Computed values

With N12-SX, we obtain for an isolated sheet of Sc2Se3 an ionization potential of 6.80 eV.